Calculated properties

With PBEsol with a finer k-mesh on r2SCAN+rVV10 geometries, we obtain for a shorted capacitor of polar (Pca21) Hf0.5Zr0.5O2 (111) between Ru(0001) electrodes (6 cation planes thick, ordered alloy, hcp Ru strained to fit the film, abrupt single-domain model, polarization counted from cubic fluorite, with Y in place of all the outermost cations and 1/2 O removed for each outermost cation at its top interface, at the bottom electrode) (remark: the same calculation in r2SCAN+rVV10 missed its lab check; includes any change in the interface's bonding) a Φ$_n$(P away from electrode) − Φ$_n$(P toward electrode) of -0.20 eV.